Simulation summary

MoTaHf2Si2 in Pmn21, (100) face, 5.3-Å-thick slab by DFT-PBEsol → density of states within about 0.2 eV of the Fermi energy 0.882 states/eV per atom
Pd3Pt in P-6m2, (11-20) face, 8.2-Å-thick slab by r2SCAN+D3(BJ)+SOC (remark: doubtful) → density of states within about 0.2 eV of the Fermi energy 1.895 states/eV per atom
Pd2NbZr3 in P4/mmm, (110) face, 9.5-Å-thick slab by DFT-HSE06 → density of states within about 0.2 eV of the Fermi energy 0.911 states/eV per atom
Y4Ir2Pd in R-3m by vdW-DF-C09 → density of states within about 0.2 eV of the Fermi energy 0.511 states/eV per atom
Ti4C2O in C2/m by BEEF-vdW → density of states within about 0.2 eV of the Fermi energy 0.412 states/eV per atom
ruthenium monoboride (RuB) in P63/mmc, (10-10) face, 12.3-Å-thick slab by vdW-DF-C09 → density of states within about 0.2 eV of the Fermi energy 0.421 states/eV per atom
Ir3Si, (101)-cut slab, roughly 11 Å in thickness, outermost Ir sites occupied by Ru by DFT-HSE06 → density of states within about 0.2 eV of the Fermi energy 0.444 states/eV per atom
ZnCa in Pm-3m, (110) face, 20.4-Å-thick slab by rev-vdW-DF2 → density of states within about 0.2 eV of the Fermi energy 0.727 states/eV per atom
PdNiCuIn2 in P3m1 by DFT-HSE06 → density of states within about 0.2 eV of the Fermi energy 0.414 states/eV per atom
Mo3V5 in P4/mmm, (110) face, 8.5-Å-thick slab by DFT-HSE06 → density of states within about 0.2 eV of the Fermi energy 0.691 states/eV per atom
Mo3MnAl2C2 in P3m1 by DFT-HSE06 → density of states within about 0.2 eV of the Fermi energy 0.312 states/eV per atom, spin polarization near the Fermi level 15.72 %, highest spin moment of any atom 2.809 μ_B
Hf5AlPb2, (101) film, about 7 Å thick, with Bi for the outermost Pb by DFT-PBEsol → density of states within about 0.2 eV of the Fermi energy 0.958 states/eV per atom
Ni4LaCaGe2 in P-6m2, (11-20) face, 10.2-Å-thick slab by DFT (LDA) → density of states within about 0.2 eV of the Fermi energy 0.723 states/eV per atom
La3As2S in P-3m1, (10-10) face, 11.1-Å-thick slab by optPBE-vdW → density of states within about 0.2 eV of the Fermi energy 0.689 states/eV per atom
Ga2CuPd3 in P4/mmm, (110) face, 8.9-Å-thick slab by DFT-r2SCAN → density of states within about 0.2 eV of the Fermi energy 0.371 states/eV per atom
CoTiSi4 in R-3m, (11-20) face, 5.4-Å-thick slab by DFT-HSE06 → density of states within about 0.2 eV of the Fermi energy 0.311 states/eV per atom
V3Ti2C4 in C2/m, (001) face, 12.7-Å-thick slab by DFT-HSE06 → density of states within about 0.2 eV of the Fermi energy 0.370 states/eV per atom
In3Hf5, (110)-cut slab, ≈11-Å-thick layer, film plane {100} in the underlying cubic frame, outermost In exchanged for Mg by WC → density of states within about 0.2 eV of the Fermi energy 1.221 states/eV per atom
Pt2MnZr in I4/mmm, (100) face, 10.0-Å-thick slab by DFT (LDA) → density of states within about 0.2 eV of the Fermi energy 0.917 states/eV per atom, spin polarization near the Fermi level -31.71 %, highest spin moment of any atom 4.247 μ_B
Ni3InAl2 in P4/mmm, (110) surface, 6.2 Å film by r2SCAN+rVV10 (remark: doubtful) → density of states within about 0.2 eV of the Fermi energy 0.548 states/eV per atom
AuAg6Zn2 in C2/m by HISS (remark: doubtful) → density of states within about 0.2 eV of the Fermi energy 0.249 states/eV per atom
WHfN in P3m1, (11-20) face, 4.7-Å-thick slab by DFT-r2SCAN → density of states within about 0.2 eV of the Fermi energy 0.475 states/eV per atom
Zn3Y in Pnma, (001) face, 5.0-Å-thick slab by DFT-PBEsol → density of states within about 0.2 eV of the Fermi energy 0.914 states/eV per atom
SnInAg in R3m by optB88-vdW → density of states within about 0.2 eV of the Fermi energy 0.444 states/eV per atom, mean Fermi velocity ⟨v_F⟩ 9.675 10⁵ m/s
RuIrCuAl in P4mm, (110) surface, 10.1 Å film by vdW-DF3-opt1 → density of states within about 0.2 eV of the Fermi energy 0.827 states/eV per atom
Cu2NiSr in R3m, (11-20) face, 10.3-Å-thick slab by DFT-HSE06 → density of states within about 0.2 eV of the Fermi energy 0.369 states/eV per atom
dititanium carbide (Ti2C), (100)-cut slab, roughly 10 Å in thickness, outermost Ti sites occupied by Cr by rMS-RPBEl → density of states within about 0.2 eV of the Fermi energy 0.657 states/eV per atom, spin polarization near the Fermi level 21.60 %, highest spin moment of any atom 2.866 μ_B
NbMoRuC in P-6m2 by rev-vdW-DF2 → density of states within about 0.2 eV of the Fermi energy 0.612 states/eV per atom
Ta2Hf2CN3 in P-3m1, (11-20) face, 4.6-Å-thick slab by DFT-HSE06 → density of states within about 0.2 eV of the Fermi energy 0.519 states/eV per atom
Pd7Mo in I4/mmm, (100) face, 3.9-Å-thick slab by DFT-PBEsol → density of states within about 0.2 eV of the Fermi energy 0.948 states/eV per atom
IrBa2O4 in I4/mmm, (001) face, 19.8-Å-thick slab by DFT-r2SCAN → density of states within about 0.2 eV of the Fermi energy 0.521 states/eV per atom
AlPdMg2 in P63/mmc, (0001) face, 8.6-Å-thick slab by vdW-DF-C09 → density of states within about 0.2 eV of the Fermi energy 0.299 states/eV per atom